Computed values

Formula & Case & Method & Remark & Result \\
\hline
BiSbSe$_2$Te & atomically thin sheet & PET-OMat-S (machine-learned potential) & - & mean 2D Young's modulus 45.86 N/m \\
SrBrI & sheet & SevenNet-l3i5 (machine-learned potential) & - & mean 2D Young's modulus 12.79 N/m \\
MgIn2Se4 & sheet & PBEsol & - & mean 2D Young's modulus 67.90 N/m \\
BiSbTe3 & sheet & PBE & - & mean 2D Young's modulus 51.81 N/m \\
tin(II) selenide & atomically thin sheet & PET-OMAD-S (machine-learned potential) & - & mean 2D Young's modulus 24.00 N/m \\
PbSnCl4 & sheet & PBE & - & mean 2D Young's modulus 16.19 N/m \\
LiBr & sheet & vdW-DF & - & mean 2D Young's modulus 10.95 N/m \\
CdZnI4 & sheet & rev-vdW-DF2 & - & mean 2D Young's modulus 25.47 N/m \\
germanium(II) selenide & atomically thin sheet & PBE & - & mean 2D Young's modulus 30.84 N/m \\
PbSnI$_4$ & atomically thin sheet & PBE & - & mean 2D Young's modulus 13.99 N/m \\
ordered InSe$_{0.5}$S$_{0.5}$ & atomically thin sheet & PBE & - & mean 2D Young's modulus 49.64 N/m \\
gallium mononitride & atomically thin sheet & PBE & - & mean 2D Young's modulus 110.0 N/m \\
BiAsSe$_2$Te & atomically thin sheet & PBE & - & mean 2D Young's modulus 56.73 N/m \\
cadmium diiodide & atomically thin sheet & PBE & - & mean 2D Young's modulus 20.00 N/m \\
InSbTe3 & sheet & PET-OMat-S+D3(BJ) (machine-learned potential) & - & mean 2D Young's modulus 48.68 N/m \\
CoClBr & atomically thin sheet & SevenNet-l3i5 (machine-learned potential) & - & mean 2D Young's modulus 37.28 N/m \\
Sb2Se3 & sheet & PET-OMAD-S (machine-learned potential) & - & mean 2D Young's modulus 45.00 N/m \\
manganese dibromide & atomically thin sheet & LDA & not the ground state & mean 2D Young's modulus 33.82 N/m; largest atomic spin magnetic moment 4.308 μ_B \\
platinum disulphide & atomically thin sheet & GFN1-xTB (tight binding) & - & mean 2D Young's modulus 50.76 N/m \\
tungsten(IV) oxide & atomically thin sheet & PBEsol & - & mean 2D Young's modulus 246.5 N/m \\
WS2 & sheet & PBEsol & - & mean 2D Young's modulus 152.1 N/m \\
molybdenum(IV) telluride & atomically thin sheet & PBEsol & - & mean 2D Young's modulus 88.18 N/m \\
nickel monoxide & atomically thin sheet & PET-MAD-S 1.6 (machine-learned potential) & - & mean 2D Young's modulus 129.0 N/m \\
niobium(IV) telluride & atomically thin sheet & PET-OMat-S (machine-learned potential) & - & mean 2D Young's modulus 28.17 N/m \\